Ce-alloyed polar Pca2₁ Hf₀.₅Zr₀.₅O₂ with Ce on 6.25% of cation sites, (111) film at -2% biaxial strain, one quasi-random Hf15Zr15Ce2O64 cell, uniform polarization reversal with oxygen crossing the cation planes, through Pbcm
functional: LDA
remark: not checked against measurements
switching barrier: 127.4 meV per formula unit
energy of the reversed state relative to the start, with the dopants left in place: 6.3 meV per formula unit
spontaneous polarization (half the charge switched along c): 66.8 μC/cm²

Pca2₁ Hf₀.₅Zr₀.₅O₂ with 6.25% Ga on cation sites, compensated by vacancies on 1.56% of O sites, (111) film at +1% biaxial strain, one quasi-random Hf15Zr15Ga2O63 cell, uniform polarization reversal with the polar and spacer layers swapping roles
functional: PBEsol
remark: not checked against measurements
switching barrier: 42.0 meV per formula unit
energy of the reversed state relative to the start, with the dopants left in place: 23.9 meV per formula unit
spontaneous polarization (half the charge switched along c): 43.9 μC/cm²

wurtzite-type GaN substituted with zinc on 6.25% of the cation sites and compensating nitrogen vacancies on 2.08% of the nitrogen sites, stress-free, one quasi-random Ga45Zn3N47 cell, uniform polarization reversal through the layered hexagonal structure
functional: HSE06 on r2SCAN+rVV10 geometries
remark: not checked against measurements
switching barrier: 444.6 meV per formula unit

polar orthorhombic (Pca21) ZrO2 with Ce on 12.5% of the cation sites, stress-free, one quasi-random Zr28Ce4O64 cell, lowest unconstrained path found for polarization reversal in 32 formula units
functional: r2SCAN+rVV10
remark: not checked against measurements
switching barrier: 22.0 meV per formula unit

wurtzite GaN doped with 16.7% Sc on the cation sites, (0001) film at +3% biaxial strain, one quasi-random Ga40Sc8N48 cell, lowest unconstrained path found for polarization reversal in 48 formula units
functional: HSE06 on r2SCAN+rVV10 geometries
remark: not checked against measurements
switching barrier: 81.1 meV per formula unit

Pca2₁ ZrO₂ with 6.25% Sc on cation sites, compensated by vacancies on 1.56% of O sites, (111) film at +1% biaxial strain, one quasi-random Zr30Sc2O63 cell, uniform polarization reversal through the tetragonal structure
functional: LDA
remark: not checked against measurements
switching barrier: 25.7 meV per formula unit
energy of the reversed state relative to the start, with the dopants left in place: 5.4 meV per formula unit
spontaneous polarization (half the charge switched along c): 49.8 μC/cm²

polar orthorhombic (Pca21) HfO2 with Y on 6.25% of the cation sites, Sc on 6.25% of the cation sites and compensating vacancies on 3.12% of the O sites, stress-free, one quasi-random Hf28Y2Sc2O62 cell, lowest unconstrained path found for polarization reversal in 32 formula units
functional: r2SCAN+rVV10
remark: not checked against measurements
switching barrier: 35.3 meV per formula unit

polar orthorhombic (Pca21) Hf0.5Zr0.5O2 with Y on 6.25% of the cation sites and compensating vacancies on 1.56% of the O sites, (001) film at +1% biaxial strain, one quasi-random Hf15Zr15Y2O63 cell, uniform polarization reversal with oxygen crossing the cation planes, through Pbcm
functional: r²SCAN
remark: not checked against measurements
switching barrier: 165.0 meV per formula unit
energy of the reversed state relative to the start, with the dopants left in place: 4.1 meV per formula unit
spontaneous polarization (half the charge switched along c): 69.1 μC/cm²

polar o-ZrO₂ co-doped on the cation sublattice with Gd (6.25%) and Ta (6.25%), stress-free, one quasi-random Zr28Gd2Ta2O64 cell, uniform polarization reversal with oxygen crossing the cation planes, through Pbcm
functional: LDA
remark: not checked against measurements
switching barrier: 126.2 meV per formula unit
energy of the reversed state relative to the start, with the dopants left in place: -0.2 meV per formula unit
spontaneous polarization (half the charge switched along c): 66.2 μC/cm²

polar orthorhombic (Pca2_1) HfO₂, V on 12.5% of cation sites, compensating cation vacancies on 3.12% of cation sites, stress-free, one quasi-random Hf27V4O64 cell, uniform polarization reversal with the polar and spacer layers swapping roles
functional: r2SCAN+rVV10
remark: not checked against measurements
switching barrier: 59.5 meV per formula unit
energy of the reversed state relative to the start, with the dopants left in place: 22.3 meV per formula unit
spontaneous polarization (half the charge switched along c): 44.7 μC/cm²

polar orthorhombic (Pca21) Hf0.25Zr0.75O2 with Ge on 6.25% of the cation sites, stress-free, one quasi-random Zr23Hf7Ge2O64 cell, uniform polarization reversal through the tetragonal structure
functional: LDA
remark: not checked against measurements
switching barrier: 25.6 meV per formula unit
energy of the reversed state relative to the start, with the dopants left in place: 8.8 meV per formula unit
spontaneous polarization (half the charge switched along c): 48.5 μC/cm²

wurtzite GaN with Gd on 8.33% of the cation sites, (0001) film at -1% biaxial strain, one quasi-random Ga44Gd4N48 cell, lowest unconstrained path found for polarization reversal in 48 formula units
functional: LDA
remark: not checked against measurements
switching barrier: 103.3 meV per formula unit

Ti-alloyed polar Pca2₁ Hf₀.₅Zr₀.₅O₂ with Ti on 6.25% of cation sites, (001) film at -3% biaxial strain, one quasi-random Hf15Zr15Ti2O64 cell, lowest unconstrained path found for polarization reversal in 32 formula units
functional: PBEsol
remark: not checked against measurements; the path passes a structure below both polar states
switching barrier: 25.8 meV per formula unit

polar orthorhombic (Pca21) ZrO₂ with Nb on 12.5% of the cation sites and N on 6.25% of the anion sites, stress-free, one quasi-random Zr28Nb4O60N4 cell, uniform polarization reversal with the polar and spacer layers swapping roles
functional: PBEsol
remark: not checked against measurements
switching barrier: 63.6 meV per formula unit
energy of the reversed state relative to the start, with the dopants left in place: 34.8 meV per formula unit
spontaneous polarization (half the charge switched along c): 57.4 μC/cm²

wurtzite-type AlN with zinc substituted on 8.33% and silicon on 8.33% of the cation sites, (0001) film at -2% biaxial strain, one quasi-random Al40Zn4Si4N48 cell, lowest unconstrained path found for polarization reversal in 48 formula units
functional: r2SCAN+rVV10
remark: not checked against measurements
switching barrier: 95.1 meV per formula unit

wurtzite AlN doped with 8.33% Gd on the cation sites, (0001) film at +1% biaxial strain, one quasi-random Al44Gd4N48 cell, uniform polarization reversal through the layered hexagonal structure
functional: HSE06 on r2SCAN+rVV10 geometries
remark: not checked against measurements
switching barrier: 351.1 meV per formula unit

wurtzite Al₀.₆₇Sc₀.₃₃N doped with 16.7% Ga on the cation sites, (0001) film at -3% biaxial strain, one quasi-random Al24Sc16Ga8N48 cell, uniform polarization reversal through the layered hexagonal structure
functional: LDA
remark: not checked against measurements
switching barrier: 461.3 meV per formula unit
energy of the reversed state relative to the start, with the dopants left in place: 1.2 meV per formula unit

Ge-alloyed polar Pca2₁ ZrO₂ with Ge on 6.25% of cation sites, (001) film at 0% biaxial strain, one quasi-random Zr30Ge2O64 cell, uniform polarization reversal with oxygen crossing the cation planes, through Pbcm
functional: r²SCAN
remark: not checked against measurements
switching barrier: 171.5 meV per formula unit
energy of the reversed state relative to the start, with the dopants left in place: 0.3 meV per formula unit
spontaneous polarization (half the charge switched along c): 79.3 μC/cm²

orthorhombic Pca2₁ HfO₂, (011) film at -3% biaxial strain, lowest unconstrained path found for polarization reversal in 32 formula units
functional: LDA
remark: not checked against measurements; the path passes a structure below both polar states
switching barrier: 17.5 meV per formula unit

polar orthorhombic (Pca21) HfO2 with uncompensated vacancies on 1.56% of the O sites, (001) film at +2% biaxial strain, Hf32O63 cell, uniform polarization reversal with the polar and spacer layers swapping roles
functional: r2SCAN+rVV10
remark: not checked against measurements; the path passes a structure below both polar states
switching barrier: 31.0 meV per formula unit

orthorhombic Pca2₁ Hf₀.₅Zr₀.₅O₂, (111) film at 0% biaxial strain, one quasi-random Hf16Zr16O64 cell, lowest unconstrained path found for polarization reversal in 32 formula units
functional: r2SCAN+rVV10
remark: not checked against measurements
switching barrier: 57.8 meV per formula unit

wurtzite GaN doped with 4.17% Sc on the cation sites, stress-free, one quasi-random Ga46Sc2N48 cell, uniform polarization reversal through the layered hexagonal structure
functional: HSE06 on r2SCAN+rVV10 geometries
remark: not checked against measurements
switching barrier: 452.2 meV per formula unit

polar orthorhombic (Pca21) HfO2 with Ba on 3.12% of the cation sites and compensating vacancies on 1.56% of the O sites, (111) film at -2% biaxial strain, one quasi-random Hf31BaO63 cell, uniform polarization reversal with the polar and spacer layers swapping roles
functional: LDA
remark: not checked against measurements
switching barrier: 71.2 meV per formula unit
energy of the reversed state relative to the start, with the dopants left in place: 46.8 meV per formula unit
spontaneous polarization (half the charge switched along c): 54.9 μC/cm²

polar orthorhombic (Pca21) Hf0.5Zr0.5O2 with Y on 6.25% of the cation sites and F on 3.12% of the anion sites, stress-free, one quasi-random Hf15Zr15Y2O62F2 cell, lowest unconstrained path found for polarization reversal in 32 formula units
functional: r²SCAN
remark: not checked against measurements
switching barrier: 52.0 meV per formula unit

Pca2₁ HfO₂ with 6.25% Pb on cation sites, compensated by vacancies on 3.12% of O sites, stress-free, one quasi-random Hf30Pb2O62 cell, uniform polarization reversal with oxygen crossing the cation planes, through Pbcm
functional: r²SCAN
remark: not checked against measurements
switching barrier: 155.8 meV per formula unit
energy of the reversed state relative to the start, with the dopants left in place: 0.1 meV per formula unit
spontaneous polarization (half the charge switched along c): 66.0 μC/cm²

Pca2₁ Hf₀.₅Zr₀.₅O₂ with 3.12% Ca on cation sites, compensated by vacancies on 1.56% of O sites, (111) film at +1% biaxial strain, one quasi-random Zr16Hf15CaO63 cell, uniform polarization reversal through the tetragonal structure
functional: PBEsol
remark: not checked against measurements
switching barrier: 38.1 meV per formula unit
energy of the reversed state relative to the start, with the dopants left in place: 12.1 meV per formula unit
spontaneous polarization (half the charge switched along c): 47.4 μC/cm²

Pca2₁ ZrO₂ with 3.12% Sr on cation sites, compensated by vacancies on 1.56% of O sites, (001) film at -2% biaxial strain, one quasi-random Zr31SrO63 cell, lowest unconstrained path found for polarization reversal in 32 formula units
functional: r²SCAN
remark: not checked against measurements; the path passes a structure below both polar states
switching barrier: 25.9 meV per formula unit

polar orthorhombic (Pca21) Hf0.5Zr0.5O2 with Y on 6.25% of the cation sites, compensating vacancies on 1.56% of the O sites and uncompensated vacancies on 3.12% of the O sites, stress-free, one quasi-random Hf15Zr15Y2O61 cell, uniform polarization reversal through the tetragonal structure
functional: LDA
remark: not checked against measurements
switching barrier: 40.2 meV per formula unit
energy of the reversed state relative to the start, with the dopants left in place: 19.7 meV per formula unit
spontaneous polarization (half the charge switched along c): 50.8 μC/cm²

orthorhombic Pca2₁ ZrO₂, (111) film at -2% biaxial strain, uniform polarization reversal through the tetragonal structure
functional: LDA
remark: not checked against measurements
switching barrier: 32.2 meV per formula unit
spontaneous polarization (half the charge switched along c): 60.5 μC/cm²

wurtzite Al₀.₆₇Sc₀.₃₃N doped with 16.7% In on the cation sites, stress-free, one quasi-random Al24Sc16In8N48 cell, uniform polarization reversal through the layered hexagonal structure
functional: r2SCAN+rVV10
remark: not checked against measurements
switching barrier: 122.8 meV per formula unit
energy of the reversed state relative to the start, with the dopants left in place: 2.5 meV per formula unit
spontaneous polarization (half the charge switched along c): 109.0 μC/cm²

wurtzite-type AlN with calcium substituted on 8.33% and silicon on 8.33% of the cation sites, (0001) film at -2% biaxial strain, one quasi-random Al40Ca4Si4N48 cell, lowest unconstrained path found for polarization reversal in 48 formula units
functional: PBEsol
remark: not checked against measurements
switching barrier: 84.0 meV per formula unit

Pca2₁ Hf₀.₅Zr₀.₅O₂ with 6.25% Gd on cation sites, compensated by vacancies on 1.56% of O sites, (111) film at +3% biaxial strain, one quasi-random Hf15Zr15Gd2O63 cell, lowest unconstrained path found for polarization reversal in 32 formula units
functional: PBEsol
remark: not checked against measurements
switching barrier: 11.2 meV per formula unit